Simulation summary

PBEsol run on HfAu2Zn (P4/mmm) finished: wavenumber of the lowest-lying optical phonon at the Brillouin zone centre (negative if imaginary) = 71.82 cm^-1, ρ_ab (phonon-limited, 300 K) = 14.08 micro-ohm cm, c-axis electron-phonon resistivity at 300 K = 21.41 micro-ohm cm, λ = 0.562, electronic mean free path at T = 300 K = 6.436 nm
HSE06 run on ordered Ge0.125Si0.875 (Cm, monoclinic), -2.4% biaxial strain in the (001) plane, other dimensions held finished: wavenumber of the lowest-lying optical phonon at the Brillouin zone centre (negative if imaginary) = 90.64 cm^-1
HSE06 run on B2 RuAl (Pm-3m), +1.5% shear strain between [001] and [110] finished: wavenumber of the lowest-lying optical phonon at the Brillouin zone centre (negative if imaginary) = 306.9 cm^-1
PET-OMat-S (machine-learned potential) run on LiCuSe (F-43m) finished: wavenumber of the lowest-lying optical phonon at the Brillouin zone centre (negative if imaginary) = 112.5 cm^-1
PBEsol run on SrPb2SnTe4 (P4/mmm) finished: wavenumber of the lowest-lying optical phonon at the Brillouin zone centre (negative if imaginary) = 17.60 cm^-1
PET-OMat-S (machine-learned potential) run on WV2TaC4 (R3m) finished: wavenumber of the lowest-lying optical phonon at the Brillouin zone centre (negative if imaginary) = 71.10 cm^-1
HSE06 run on AgGaS3Zn (Cm, monoclinic) finished: wavenumber of the lowest-lying optical phonon at the Brillouin zone centre (negative if imaginary) = 48.82 cm^-1
LDA run on Lu3MgO (Pm-3m, cubic) finished: wavenumber of the lowest-lying optical phonon at the Brillouin zone centre (negative if imaginary) = 99.45 cm^-1
PBEsol run on Cu2InGaTe4 (I-4) finished: wavenumber of the lowest-lying optical phonon at the Brillouin zone centre (negative if imaginary) = 51.15 cm^-1
BEEF-vdW run on AgNaTe (P4/nmm, tetragonal) finished: wavenumber of the lowest-lying optical phonon at the Brillouin zone centre (negative if imaginary) = 33.72 cm^-1
MACE-MPA-0 (machine-learned potential) run on AsCdP3Pb2Zn (P1, triclinic) finished: wavenumber of the lowest-lying optical phonon at the Brillouin zone centre (negative if imaginary) = 48.48 cm^-1
PBE0 run on chalcopyrite CdGeP2 (I-42d, tetragonal), +1% biaxial strain in the (001) plane finished: wavenumber of the lowest-lying optical phonon at the Brillouin zone centre (negative if imaginary) = 67.94 cm^-1
PET-MAD-S 1.6 (machine-learned potential) run on Au2LuO6Sc (P2/m, monoclinic), +4.5% biaxial strain in the (100) plane, other dimensions held finished: wavenumber of the lowest-lying optical phonon at the Brillouin zone centre (negative if imaginary) = 18.81 cm^-1
vdW-DF-cx run on Br2O4Sr (Ccce, orthorhombic) (remark: doubtful: it relaxed to a cell whose proportions differ from the given one's by over 8%) finished: wavenumber of the lowest-lying optical phonon at the Brillouin zone centre (negative if imaginary) = 64.60 cm^-1
PBEsol run on AsGaIn3P3 (Pm, monoclinic), at 2 GPa finished: wavenumber of the lowest-lying optical phonon at the Brillouin zone centre (negative if imaginary) = 50.19 cm^-1
r2SCAN run on AuBHg2Se4 (I-4, tetragonal) finished: wavenumber of the lowest-lying optical phonon at the Brillouin zone centre (negative if imaginary) = -25.32 cm^-1
SOGGA run on half-Heusler AsCdNa finished: wavenumber of the lowest-lying optical phonon at the Brillouin zone centre (negative if imaginary) = 133.0 cm^-1
r2SCAN run on AgGa2PdTi2 (P-6m2, hexagonal), at 12 GPa finished: wavenumber of the lowest-lying optical phonon at the Brillouin zone centre (negative if imaginary) = 83.76 cm^-1
PBEsol run on InO4Ta (C2/m, monoclinic), +1.5% uniaxial strain along [010], other dimensions held finished: wavenumber of the lowest-lying optical phonon at the Brillouin zone centre (negative if imaginary) = 59.57 cm^-1, average ε_∞ = 4.296, polarization-averaged long-wavelength refractive index = 2.073
r2SCAN run on CuScSe2 (I-42d, tetragonal) finished: wavenumber of the lowest-lying optical phonon at the Brillouin zone centre (negative if imaginary) = 51.09 cm^-1
r2SCAN run on Al2Ru3W (P4/mmm, tetragonal), -1% biaxial strain in the (100) plane finished: wavenumber of the lowest-lying optical phonon at the Brillouin zone centre (negative if imaginary) = 110.2 cm^-1
MEAM (force field) run on Cr3Si-type PtV3, -0.75% uniaxial strain along [110] finished: wavenumber of the lowest-lying optical phonon at the Brillouin zone centre (negative if imaginary) = 102.2 cm^-1
r2SCAN+D3(BJ)-ATM run on CsK4CuO2Se (P4/mmm), -1.5% uniaxial strain along [001] finished: wavenumber of the lowest-lying optical phonon at the Brillouin zone centre (negative if imaginary) = 52.69 cm^-1, average ε_∞ = 3.220, polarization-averaged long-wavelength refractive index = 1.794
PBEsol run on Cd3SSe4Zn2 (Imm2, orthorhombic) finished: wavenumber of the lowest-lying optical phonon at the Brillouin zone centre (negative if imaginary) = 36.92 cm^-1